First-principles data

formula, space group, case, functional, remark, "energy relative to r2SCAN's most stable site (P next to 1 Si and 3 Mo, host Si displaced off the lattice sites), without zero-point energy [eV]"
Mo3Si, "Pm-3n, no. 223", "phosphorus interstitial defect (P_i), another low site, P next to 5 Mo and 2 Si, host Mo displaced off the lattice sites, 1.22 Å from the nearest ideal Mo site", r2SCAN, not checked against measurements, 0.12